DFT results

1. clean germanium (100) with p(2×2) buckled dimers versus amorphous SiO2 with OH groups at a density of 4.1 nm⁻², initial uptake of GeH4 with no inhibitor, precursor at 10 Pa: transition-state theory on HSE06-D3(BJ)//r2SCAN+rVV10 (no better than guessing on published processes) (remark: r2SCAN+rVV10 missed its lab check on sticking probabilities; first steps on ideal surfaces, not a film's selectivity; one patch of a glass that a learned potential made; the reference surface relaxed to a lower form; the slab has a lower form; this approach missed its lab check on selectivity; uptake on bare Ge may be too low) log10[r_uptake(bare Ge)/r_uptake(SiO2)] at 400 °C 9.5